With r2SCAN+rVV10, we obtain for Cu2PtBr6 [P-31m, no. 162] a density of 6.56 g/cm³, an energy above competing phases of 61 meV/atom and a cohesive energy of 2.90 eV/atom.